| Compound | Symmetry | Case | Method | Remark | Calculated electronic band gap [eV] | observed |
|---|---|---|---|---|---|---|
| Al2InN3 | P-3m1 | +1.6% uniaxial strain along [11-20] | HSE12 | - | 4.07 | - |
| C2Nb4PZn | P-6m2 | - | DFT-HSE06 | - | 0.00 | - |
| AuPSr2 | R-3m | - | sX-LDA | - | 0.68 | - |
| Ge5SiSn2 | Cm | - | r²SCAN+rVV10 | doubtful: the gap is so narrow that the bands may be crossed or inverted | 0.05 | - |
| VP | Pnma | - | DFT-PBEsol | - | 0.00 | - |
| GeSi5 | I-4m2 | at 1 GPa | GLLB-SC | - | 0.95 | - |
| Mg2STe | R3m | - | TASK | - | 3.65 | - |
| BaMgZrSe4 | P4/nbm | +0.8% biaxial strain in the (001) plane | DSH | - | 4.13 | - |
| NiSbSn | F-43m | - | DFT-HSE06 | - | 0.00 | - |
| alpha-Ca | - | +3% uniaxial strain along [111], other dimensions held | DFT-r2SCAN | - | 0.00 | unstrained Ca (fcc, Fm-3m): band gap 0 eV (a metal, no gap) |
| F6GeLiTl | P312 | - | DFT-r2SCAN | - | 5.47 | - |
| NbWGe2Si2 | P4mm | - | MS-PBEl | - | 0.00 | - |
| Pb6PdPtSr2 | Amm2 | - | WC | - | 0.00 | - |
| K2PbS3SeTh | Pm | - | r²SCANh+SOC | - | 2.63 | - |
| CsS2Sc | P6_3/mmc | -4.5% uniaxial strain along [1-100] | rVV10 | - | 1.32 | - |
| CdS2Zn | I-42d | - | HSE12s | - | 2.72 | - |
| GeS2Se6Sn3 | P3m1 | +1.2% uniaxial strain along [1-100] | optB88-vdW | doubtful: the gap is so narrow that the bands may be crossed or inverted | 0.05 | - |
| SnHfSiGeO7 | P1 | -3.6% uniaxial strain along [001], other dimensions held | DFT-HSE06 | - | 4.10 | - |
| SSiTe | P2_1/c | - | HSE06+D3(BJ) | - | 2.49 | - |
| Mn4Pd3Pt | P4/mmm | - | DFT-HSE06 | not the ground state | 0.00 | - |
| CrO2Sn | P6_3/mmc | +0.75% biaxial strain in the (11-20) plane | HISS | - | 0.00 | - |
| La3SSe2Te3Tl3 | Cm | - | DFT-r2SCAN | - | 1.76 | - |
| ScInN2 | Pmmm | - | r²SCANh | - | 2.25 | - |
| AuHfZn2 | Immm | - | DFT-HSE06 | - | 0.00 | - |